compound, symmetry, case, functional, remark, result
beta-calcium metasilicate, "P-1, no. 2", "phosphorus incorporated on the silicon sublattice, lattice site 2i, frac. coords [0.23, 0.11, 0.31]", DD-RSH-CAM, -, transition level ε(1-/1+) measured from the VBM 7.15 eV; transition level ε(1-/1+) measured down from the CBM 1.91 eV
silica, "Cc, no. 9", "boron incorporated on the silicon sublattice, site 4a: 0 0.13 0", HSE, further charges may be stable, transition level ε(1-/0) measured from the VBM 1.88 eV; transition level ε(1-/0) measured down from the CBM 5.62 eV